First-principles data

Compound, Symmetry, Case, Theory, Remark, Result
pseudocubic Si3P4 (110), P-43m, a half-occupied layer of SiP2 termination above P, r2SCAN, -, displacement of surface silicon atoms away from the middle of the slab -1.53 Å
ferroelectric orthorhombic HfO2, -, (Sc_Hf–Sr_Hf) defect complex, HSE06, the host may rearrange around Sc_Hf–Sr_Hf(+2); another spin is within 0.1 eV, total magnetisation (charge state +2) 1 μB
scheelite-type SrMoO4, I4_1/a, C_O center, r2SCAN with HSE06 band edges, further charges may be stable, trap level Et − Ev (+/0) 3.20 eV; trap depth Ec − Et (+/0) 2.04 eV; trap level Et − Ev (0/-) 3.72 eV; trap depth Ec − Et (0/-) 1.53 eV; trap level Et − Ev (-/2-) 4.24 eV; trap depth Ec − Et (-/2-) 1.01 eV
Ag2Al2SeS3, C2, "Sr_Ag center, in the growth that favours it most", r2SCAN with HSE06 band edges, -, defect formation energy with EF halfway between the VBM and CBM 1.48 eV
Tl3As2Br9, Cm, -, r2SCAN+rVV10, -, computed band gap 2.05 eV
Na2Te2O5, C2/c, "V_O center, site 8f at 0.25 0.25 0.37", HSE06, further charges may be stable, trap level Et − Ev (2+/0) 1.91 eV; trap depth Ec − Et (2+/0) 2.18 eV
Nb2MoO8, P1, self-trapped electron polaron, r2SCAN, -, EST 0.34 eV; trap level below the conduction band edge 1.11 eV; lattice deformation energy 0.77 eV; activation energy for hopping 0.04 eV
cubic SrTiO3, Pm-3m, Li_Sr center, HSE06, "The perfect crystal gains by a distortion that a defect or a carrier set off in another calculation, so it is probably unstable at 0 K, and these numbers are for the undistorted form", trap level Et − Ev (+/-) 0.63 eV; trap depth Ec − Et (+/-) 2.70 eV
Sr4Bi2O9, P2_1/c, "V_Bi center, site 2b at 0.5 0 0", r2SCAN with HSE06 band edges, further charges may be stable, trap level Et − Ev (-/3-) 1.78 eV; trap depth Ec − Et (-/3-) 0.58 eV; trap level Et − Ev (3-/5-) 2.11 eV; trap depth Ec − Et (3-/5-) 0.25 eV
MgHgZn2Se4, I-42m, "V_Hg center, in the growth that favours it most", r2SCAN+rVV10 with HSE06 band edges, further charges may be stable, ΔEf(q = +2) with the Fermi energy at the VBM 1.62 eV; ΔEf(q = 0) with the Fermi energy at the VBM 2.33 eV; ΔEf(q = -1) with the Fermi energy at the VBM 2.53 eV; ΔEf(q = -2) with the Fermi energy at the VBM 3.57 eV
2H-CuAlO2, P63/mmc, Si on Al's site, HSE06, -, trap level Et − Ev (+/0) 3.37 eV; trap depth Ec − Et (+/0) 0.12 eV
InGa2As3 (010), Cc, "InGaAs termination above As, from the bulk band edges", r2SCAN+rVV10, -, EA 4.43 eV
FrSc(SeO4)2, P-3, Fr_i center, HSE06, -, trap level Et − Ev (+/-) 4.52 eV; trap depth Ec − Et (+/-) 1.70 eV
GeSi2O6, C2/c, P_Si center, DD-RSH-CAM, -, trap level Et − Ev (+/-) 7.64 eV; trap depth Ec − Et (+/-) 2.19 eV
alpha-quartz SiO2, P3_221, (C_O–Zr_Si) defect complex, HSE06, C_O–Zr_Si(+2) may not be converged, E_bind for C_O (q = +2) + Zr_Si (q = 0) → (C_O–Zr_Si) (q = +2) (positive means attraction) 1.20 eV
AlSiSe3, P-31m, Sb_Se center, r2SCAN+rVV10 with HSE06 band edges, -, emission linewidth at 300 K for hole capture by the -1 charge state 0.37 eV
monoclinic Ba2BiTaO6, -, "V_Bi (q = 0) center, Bi-rich", r2SCAN, -, E_form 3.20 eV
InVO4-V, -, "vanadium on the In site, in the growth that favours it most", r2SCAN with HSE06 band edges, further charges may be stable, ΔEf(q = +2) with the Fermi energy at the VBM -4.06 eV; ΔEf(q = +1) with the Fermi energy at the VBM -1.95 eV; ΔEf(q = 0) with the Fermi energy at the VBM 0.50 eV
scheelite-type CaMoO4, I4_1/a, "V_Ca (q = 0) center, Ca-rich", r2SCAN, -, E_form 11.33 eV
NaBa3TaO6, R-3c, V_Ba center, r2SCAN with HSE06 band edges, -, "PL FWHM (300 K, electron capture, initial charge -1) 0.67 eV"
LiCaYBr6, P-31c, Mg_Li center, r2SCAN+rVV10 with HSE06 band edges, further charges may be stable, number of unpaired spins in charge state +1 0.00; number of unpaired spins in charge state 0 1
κ-Co3AlC (100), Pm-3m, CoAl termination above Co2C, r2SCAN, -, WF 4.67 eV
ordered Ga1.75Al0.25O3, P-1, "Ga_i center, in the growth that favours it most", r2SCAN with HSE06 band edges, further charges may be stable, ΔEf(q = +3) with the Fermi energy at the VBM -5.59 eV; ΔEf(q = +1) with the Fermi energy at the VBM 1.67 eV
hexagonal YPdAl, P-62m, "(10-10) surface, ending in Y over Pd", r2SCAN, -, scalar surface stress ½ Tr f (positive if tensile) 0.9 N/m